Computed values

SrCaGaSbO<sub>6</sub> (space group #82)
functional: r²SCAN
remark: doubtful: the cell and its end members may not have kept one structure
ΔE<sub>mix</sub> vs. I4/m Sr<sub>2</sub>GaSbO<sub>6</sub> and I4/m Ca<sub>2</sub>GaSbO<sub>6</sub>: 5.026 meV/atom